DFT results

| formula | case | method | remark | result |
|---|---|---|---|---|
| reaction Si₂H₆* + Br* → SiH₃SiH₂* + HBr* on Si-terminated tetragonal MoSi₂(112) precovered with 6.5 Br per nm² | slab cell with a surface area of 1.24 nm² | optB88-vdW//rev-vdW-DF2 | not checked against measurements; the surface itself rearranges; the layer rearranges into a higher form than its reference, and a lower one may exist; the layer has a lower arrangement that the search missed | reaction energy with each species adsorbed separately 1.03 eV |
| reaction TaCl* → Ta* + Cl* on Al-terminated Al₃Ta(110) precovered with 2.9 I per nm² | slab cell with a surface area of 1.4 nm² | RPBE//rev-vdW-DF2 | this method puts whole depositions too far uphill; an adsorbed state may be short-lived | reaction energy with each species adsorbed separately 0.06 eV |
| SiF₄* → SiF₃* + F* on Ru/Si-terminated CsCl-type RuSi(110) with 3.1 Cl/nm² preadsorbed | slab cell with a surface area of 0.97 nm² | RPBE//rev-vdW-DF2 | not checked against measurements | reaction energy with each species adsorbed separately -0.01 eV |
| the reaction CCN* → CN* + C* on Ni/Si-terminated NiSi(111) | - | optB88-vdW//rev-vdW-DF2 | not checked against measurements; the surface itself rearranges | reaction energy with each species adsorbed separately 0.61 eV |
| borosilicate glass with four B to 15 Si (modelled as Si30B8O72) | reaction Si-O + H2 → Si-H + H-O of one molecule with one Si-O bond, at one 1.62 Å bond picked as typical, with the attacked Si bonded to 4 O, and the leaving O to 2 Si at an angle of 136° to the bond | r2SCAN on r2SCAN+rVV10 geometries | the same calculation in r2SCAN+rVV10 missed its lab check on reaction energies; the glass is a bond-switching model | reaction energy ΔE referenced to the isolated molecule and the bare glass, negative if favorable 1.40 eV |
| Si₀.₅Ge₀.₅(100)-2×1 with one Cl saturating the dangling bond of each dimer atom | etch step (*Ge)(*Si)GeCl2 + H(g) → (*Si)GeHCl2 + *Ge• (H• breaking the Ge-Ge back bond; once the site has reacted with 1 Cl2), at a site with one Ge that starts bonded to Cl at 2.18, Cl at 2.27, Si at 2.44 and Ge at 2.52 Å, whose 2.52 Å bond breaks, 1.22 nm² cell | RPBE//r2SCAN+rVV10 | not checked against measurements; includes the strain of a crowded layer; one random arrangement of the alloy; other bonds change too | product energy relative to the separated reactants -1.41 eV |
| loss of one H atom from adsorbed 2,4-pentanedionate to give CH₃C(O)CHC(CH₂)O(a) and H(a) on Ir(100) | acac: acetylacetonate | optB88-vdW//rev-vdW-DF2 | not checked against measurements | reaction energy with each species adsorbed separately -0.48 eV |
| CHNH* dissociation into CH* and NH* on the Al/Ru-terminated RuAl(110) surface | - | r2SCAN+rVV10//rev-vdW-DF2 | not checked against measurements; the slab's lower magnetic state isn't used | reaction energy with each species adsorbed separately -0.71 eV |
| the reaction CHCCHC* → 2 CHC* on Rh(100) | - | rev-vdW-DF2 | not checked against measurements | reaction energy with each species adsorbed separately -0.22 eV |
| bare α-quartz SiO2(0001), closed by siloxane bridges | reaction Sn(NMe2)4 → Sn(NMe2)3* + NMe2* (dissociative adsorption), in-plane supercell area 1.44 nm² | RPBE//r2SCAN+rVV10 | not checked against measurements; another bond may react more easily; may be largely strain | reaction energy from separated reactants to product 4.59 eV |
| dissociation of adsorbed N(CH₃)₂ into CH₃NCH₂* and H* on Al-terminated NiAl(100) | - | rev-vdW-DF2 | not checked against measurements | reaction energy with each species adsorbed separately -0.50 eV |
| dissociation of adsorbed CH₃CH₂C into CH₃CHC* and H* on Al-terminated Ni₂Al₃(101̄1) | - | rev-vdW-DF2 | not checked against measurements | reaction energy with each species adsorbed separately 0.30 eV |